First-principles data

compound & system & functional & remark & result \\
\hline
ZrSSe/ZrSe2 vdW heterojunction & - & r2SCAN+rVV10 with HSE06 band edges & this method failed a lab check: barrier for holes & Ev(bottom layer) - Ev(top layer) 0.334 eV \\
Si0.0625Ge0.9375/Si heterojunction, strained to Si (001) & - & HSE06 + spin-orbit coupling & - & Ec(second layer) - Ec(first layer) -0.360 eV; Ev(first layer) - Ev(second layer) 0.984 eV; calculated energy gap of the first layer 0.498 eV; calculated energy gap of the second layer 1.123 eV \\
a-Al0.8Er0.2O1.5/SiGe3 stack & - & dielectric-dependent PBE0 & a learned potential made the glass; this method failed its lab check; 4f levels left out & calculated insulator bandgap Eg 6.833 eV \\
InAs0.0625P0.9375/In0.375Ga0.625As on InP(110) & - & HSE06 + spin-orbit coupling & - & Ec(second layer) - Ec(first layer) -0.302 eV; Ev(first layer) - Ev(second layer) -0.436 eV; calculated energy gap of the first layer 1.313 eV; calculated energy gap of the second layer 0.575 eV \\
Cu3Au (111) on top of corundum-type Al2O3 (01−12) & - & r2SCAN+rVV10 & this method failed a lab check: a work of adhesion's change between two substrates & work of separation (WoS) 1.25 J m-2; work of adhesion (limited to the metal's work of cohesion) 1.25 J m-2; contact angle 103 ° \\
ScSi/Si (100) Schottky contact, with interfacial Pt & - & r2SCAN with HSE06 band edges & this method failed its lab check & n-type Schottky barrier 0.51 eV; p-type Schottky barrier 0.61 eV \\
crystalline Nb3W/a-HfO2 gate stack, with 2 interfacial O atoms per nm² & - & DFT-r2SCAN & a learned potential made the glass & vacuum work function of the separated metal slab 4.678 eV; unrelaxed work of separation 3.231 J m-2 \\
AlSb/In0.625Al0.375As0.4375Sb0.5625 heterojunction, strained to GaSb (001) & - & HSE06 + spin-orbit coupling & - & Ec(second layer) - Ec(first layer) -0.622 eV; Ev(first layer) - Ev(second layer) -0.097 eV; calculated energy gap of the first layer 1.456 eV; calculated energy gap of the second layer 0.737 eV \\
ZrSi2 (010) deposited on cubic CdSe (110) & - & r2SCAN+rVV10 & this method failed a lab check: work of separation & work of interfacial separation 1.58 J m-2 \\
Zr3Ge (110) deposited on LiZnP (110) & - & r2SCAN+rVV10 & this method failed a lab check: work of separation & work of interfacial separation 2.63 J m-2 \\
CaSe (100) deposited on MgF2 (100) & - & r2SCAN+rVV10 & - & work of interfacial separation 0.45 J m-2; smallest cross-interface atomic separation 2.29 Å; interface dipole potential step ΔV -0.34 eV \\
PdS2 on MoTe2 & - & HSE06 with r2SCAN's spin-orbit shift & - & calculated energy gap of the bottom layer 1.367 eV; calculated energy gap of the top layer 2.214 eV \\
Y3Ge5 (001) deposited on YPd3 (100) & - & r2SCAN+rVV10 & - & work of interfacial separation 3.94 J m-2; smallest cross-interface atomic separation 2.43 Å; work function of the film minus that of the substrate -0.37 eV \\
NiSi2 (111)/1L MoSSe (S side down) contact & - & r2SCAN+rVV10 & - & unrelaxed work of separation W_sep 0.387 J m-2; monolayer–substrate separation 3.009 Å; work function Φ of the contact 4.561 eV; vacuum level shift on adding the 2D layer -0.539 eV \\
GaAs (110) deposited on LaGaO3 (100) & - & r2SCAN+rVV10 & - & work of interfacial separation 1.42 J m-2; smallest cross-interface atomic separation 1.97 Å; interface dipole potential step ΔV 1.54 eV \\
Cl as an interstitial at the interface of Er3Si5(11-21) on Si(001) & 1.69×10¹⁴ per cm² & DFT-r2SCAN & another sort of site lies lower; a nearly equal site gives another shift; a lone dopant may differ; an idealized interface; this method failed its lab check & segregation energy relative to bulk silicon -3.91 eV; bulk-to-interface segregation energy ΔE_seg (Er3Si5 bulk reference) -2.00 eV; energy to move the dopant from the silicon interior to the Er3Si5 interior -1.91 eV; ΔΦBn (doped − undoped) -0.40 eV \\